Computed values

Within rVV10, C7H6N4Se (#2) (remark: doubtful) is found to have a directional harmonic mean hole mass ⟨1/m_h*⟩⁻¹ of 2.232 mₑ.
NaMg2AlSeS3 (#8) (+2% biaxial strain in the (010) plane) was studied in PBEsol (remark: doubtful), where its directional harmonic mean hole mass ⟨1/m_h*⟩⁻¹ equals 1.634 mₑ.
Within rVV10, C5H12O4 (I-4) is found to have a directional harmonic mean hole mass ⟨1/m_h*⟩⁻¹ of 3.040 mₑ.
Ca2AlNbO6 (#225) was studied in HSE06 (remark: doubtful: two programs disagree under PBEsol), where its directional harmonic mean hole mass ⟨1/m_h*⟩⁻¹ equals 1.105 mₑ.
Within LDA (VWN), ScOCl (Pmmn) (remark: doubtful) is found to have a directional harmonic mean hole mass ⟨1/m_h*⟩⁻¹ of 0.876 mₑ.
Within GLLB-SC, K2PdHg2Cl8 (#12) is found to have a directional harmonic mean hole mass ⟨1/m_h*⟩⁻¹ of 3.044 mₑ.
Within HSE06, Co2V2O7 (C2/c) is found to have a directional harmonic mean hole mass ⟨1/m_h*⟩⁻¹ of 2.796 mₑ and a highest spin moment of any atom of 2.602 μ_B.
ordered BiSbS0.5Te2.5 (#160) was studied in rev-vdW-DF2 (remark: doubtful: the gap is so narrow that the bands may be inverted), where its directional harmonic mean hole mass ⟨1/m_h*⟩⁻¹ equals 0.146 mₑ.
CaK2Se2 (#164) (+1.6% biaxial strain in the (10-10) plane) was studied in HSE06 (remark: doubtful), where its directional harmonic mean hole mass ⟨1/m_h*⟩⁻¹ equals 2.275 mₑ.
Within WC, Li2Ba2SbBi (P-6m2) is found to have a directional harmonic mean hole mass ⟨1/m_h*⟩⁻¹ of 0.175 mₑ.
ordered Ag2CdSn0.5Ge0.5S4 (#6) (at 1.5 GPa) was studied in r²SCAN, where its directional harmonic mean hole mass ⟨1/m_h*⟩⁻¹ equals 0.462 mₑ.
Within GLLB-SC, cotunnite HfO2 (Pnma) is found to have a directional harmonic mean hole mass ⟨1/m_h*⟩⁻¹ of 1.249 mₑ.
Within PBEsol, Zn3In2Se6 (R3) (+2.25% uniaxial strain along [11-20], other dimensions held) is found to have a directional harmonic mean hole mass ⟨1/m_h*⟩⁻¹ of 0.268 mₑ, a strain-induced change in total energy of 2.610 meV atom⁻¹ and a uniaxial stress (tension positive) of 1.567 GPa.
Rb2LaInO4 (P2/m) (on the lattice of Rb2LaYO4) was studied in r²SCAN, where its directional harmonic mean hole mass ⟨1/m_h*⟩⁻¹ equals 1.635 mₑ, its Hill shear modulus equals 33.69 GPa, its polycrystalline Young's modulus (Hill) equals 86.49 GPa, its Hill-averaged Poisson ratio equals 0.284 and its polycrystalline longitudinal sound velocity equals 4.502 km/s.
Within r²SCAN, Mg5HgS4Se2 (#156) (-4.5% biaxial strain in the (11-20) plane) is found to have a directional harmonic mean hole mass ⟨1/m_h*⟩⁻¹ of 0.581 mₑ, a median photon energy of the optical transitions of 6.845 eV, a strain-induced change in total energy of 20.63 meV atom⁻¹ and an average in-plane stress (σ_xx + σ_yy)/2 (tensile > 0) of -2.646 GPa.
MgCd2Cl6 (#12) (on the lattice of MgZn2Cl6) was studied in HSE06 (remark: doubtful), where its directional harmonic mean hole mass ⟨1/m_h*⟩⁻¹ equals 2.164 mₑ.